AlP (F-43m) with C replacing 3.12% of the P atoms (7.6×10²⁰ cm⁻³), periodic dopants in charge state q = 0, undoped lattice parameters from r2SCAN, w/o SOC by LAK on r2SCAN geometries (remark: not checked against measurements) => rms hole–defect scattering matrix element of the dopant multiplied by supercell volume Ω, for q = 0.57 Å⁻¹ at 0.15 eV from the valence band maximum 34 eV Å³
InAlP2 (P-4m2) with Ge on 1.56% of the P sites (3.4×10²⁰ cm⁻³), ordered alloy, periodic array of neutral dopants, at the undoped r2SCAN lattice, no spin-orbit coupling by DFT-r2SCAN (remark: not checked against measurements) => rms hole–defect scattering matrix element of the dopant multiplied by supercell volume Ω, for q = 0.48 Å⁻¹ at 0.17 eV from the valence band maximum 230 eV Å³
InAs (F-43m) with Mn replacing 3.12% of the In atoms (5.6×10²⁰ cm⁻³), periodically arranged neutral impurities, cell dimensions from r2SCAN+rVV10 for the undoped crystal, no spin-orbit interaction by LAK on r2SCAN geometries (remark: not checked against measurements) => rms hole–defect scattering matrix element of the dopant multiplied by supercell volume Ω, for q = 0.52 Å⁻¹ at 0.24 eV from the valence band maximum 97 eV Å³
InAlP<sub>2</sub> (P-4m2) at a substitutional Mg doping level of 1.4×10²¹/cm³ (12.5% of Al positions), periodically doped ordered alloy, neutral impurities, r2SCAN cell parameters from before doping, excluding SOC by LAK on r2SCAN geometries (remark: not checked against measurements) => rms hole–defect scattering matrix element of the dopant multiplied by supercell volume Ω, for q = 0.78 Å⁻¹ at 0.21 eV from the valence band maximum 37 eV Å³